DFT results

Within HSE, rhombohedral Ba₂AuCu (space group R3m, no. 160) is found to have a ΔHf of -0.39 eV per atom.
Within SG4, tetragonal AlB₄N₅ (space group I4̄m2, no. 119) is found to have a ΔHf of -1.13 eV per atom.
Within AM05, Au2AgZn (space group P4/mmm) is found to have a DOS within ~0.2 eV of EF of 0.269 states/eV per atom and a ⟨vF⟩ of 10.60 10⁵ m/s.
Ba2Ag5BiSe3S3 (space group Cm) was studied in r2SCAN+D3(BJ)-ATM (remark: doubtful: it includes the strain energy of another functional's geometry), where its ΔHf equals -0.89 eV per atom.
Within HSE, orthorhombic PbGe₅C₂ (space group Pmm2, no. 25) is found to have a V/N of 18.6 A^3/atom.
Within PBEsol+D3(BJ), hexagonal In₂C (space group P6₃/mmc, no. 194) is found to have a DOS within ~0.2 eV of EF of 0.097 states/eV per atom.
When BaSnO3 (perovskite, Pm-3m) is measured, the band gap is 3.1 eV. Within HISS, BaSnO3 (space group C2/m) is found to have a calculated energy gap of 4.68 eV.
tetragonal Y₄Au₃Zn (space group P4/mmm, no. 123) was studied in GGA-PBEsol, where its V/N equals 22.2 A^3/atom.
monoclinic Ba₄SnSiSe₈ (space group Pm, no. 6) was studied in GGA-PBEsol, where its CBM effective mass equals 0.35 m_e.
Ba3HfZrTiO9 (space group P3m1) (+2% biaxial strain in the (0001) plane) was studied in PET-OMat-S+D3(BJ) (machine-learned potential), where its V/N equals 14.5 A^3/atom.
orthorhombic Ti₂VCN₂ (space group Imm2, no. 44) was studied in PET-OMAD-S (machine-learned potential), where its G_Hill equals 168.7 GPa, its Hill-averaged Young's modulus equals 419.5 GPa, its Poisson's ratio νH in the Hill approximation equals 0.243, its longitudinal sound speed in the polycrystalline material equals 9.395 km s⁻¹, its polycrystalline transverse sound velocity equals 5.471 km s⁻¹ and its Debye temperature ΘD from the average sound velocity equals 863.3 K.
cubic CsNa₂As (space group Fm3̄m, no. 225) was studied in SCAN, where its V/N equals 28.6 A^3/atom.
Within HSE, tetragonal Y₂BiO₂ (space group I4/mmm, no. 139) (under uniaxial strain of +4.5% in the [100] direction, other dimensions fixed) (remark: without LO-TO splitting) is found to have an ω_max(Γ) of 514 cm-1.
Within DFT-LDA, PbSi3O8 (space group P2/m) is found to have a V/N of 9.1 A^3/atom.
Within EAM (force field), orthorhombic Pd₃Ag (space group Cmmm, no. 65) is found to have a V/N of 15.2 A^3/atom.
Within PBEsol+D3(BJ), CaMgBiCl (space group R-3m) is found to have a bulk modulus B0 of 44 GPa.
Ba4SeS2Te (space group Pmmm) was studied in HSE, where its lowest ω_opt(Γ) (< 0 if imaginary) equals 39.82 cm-1.
tetragonal InGa₂AlAs₄ (space group P4̄2m, no. 111) was studied in HSE, where its calculated energy gap equals 1.35 eV.
Hf2IrCu (space group Fm-3m) was studied in HSE, where its ΔHf equals -0.63 eV per atom.
tetragonal Ca₂NbO₄ (space group I4/mmm, no. 139) was studied in SCAN+rVV10, where its ΔHf equals -3.10 eV per atom.
Within DFT-LDA, trigonal BaCdBiH (space group P3m1, no. 156) is found to have a V/N of 25.0 A^3/atom.
Within r2SCAN+D3(BJ), CaMgVI6 (space group P312) (+1% biaxial strain in the (0001) plane) is found to have a magnetic moment per atom of 0.33 Bohr magnetons per atom.
monoclinic Pd₂CuSn₂ (space group C2/m, no. 12) was studied in rev-vdW-DF2, where its calculated energy gap equals 0.00 eV.
tetragonal Ga₂Se₂Te (space group I4₁md, no. 109) (-1.5% biaxial strain parallel to (110)) was studied in r2SCANh, where its calculated energy gap equals 2.61 eV.